Simulation summary

Task: estimate the N12 result for Cu substituting for Rh in HfRhCoIn (space group I-4m2) (1 in 8).
Answer: average DOS within approximately ±0.4 eV of the Fermi level 0.592 states/eV per atom, total spin magnetic moment of the cell 0.033 μ_B and largest atomic spin magnetic moment 0.889 μ_B

Task: estimate the optB86b-vdW result for ZrNb2CN2 (space group P-3m1, no. 164).
Answer: average DOS within approximately ±0.4 eV of the Fermi level 0.393 states/eV per atom

Q: What does r²SCAN+SOC give for a Sn-for-In substitution (site 3 of 3) in La3In5 (space group Cmcm, no. 63) (on 1 of 20 sublattice sites)?
A: The average DOS within approximately ±0.4 eV of the Fermi level is 0.649 states/eV per atom.

Q: What does DFT-HSE06 give for a Ga-for-B substitution in W3B2 (space group P4/mbm, no. 127) (on 1 of 12 sublattice sites)?
A: The average DOS within approximately ±0.4 eV of the Fermi level is 0.362 states/eV per atom.

Task: estimate the WC result for a Cu-for-Mn substitution (7-fold site) in LaMn3Ge2 (space group P6_3/mmc, no. 194) (x_Cu = 16.7%) (remark: doubtful: the result may owe much to the strain of another method's geometry).
Answer: average DOS within approximately ±0.4 eV of the Fermi level 0.907 states/eV per atom, DOS spin polarization near EF -26.20 % and total spin magnetic moment of the cell 13.04 μ_B

Task: estimate the r²SCAN+SOC result for LaIrRhSnP (space group P4/nmm, no. 129).
Answer: average DOS within approximately ±0.4 eV of the Fermi level 0.428 states/eV per atom

Q: What does DFT-PBEsol give for Sr2MnO3F (space group P4/nmm, no. 129) (remark: not the ground state)?
A: The average DOS within approximately ±0.4 eV of the Fermi level is 0.163 states/eV per atom, the DOS spin polarization near EF is 91.33 % and the largest atomic spin magnetic moment is 3.217 μ_B.

Q: What does DFT-r2SCAN give for Mg2La3Cd (space group Amm2, no. 38)?
A: The average DOS within approximately ±0.4 eV of the Fermi level is 0.939 states/eV per atom.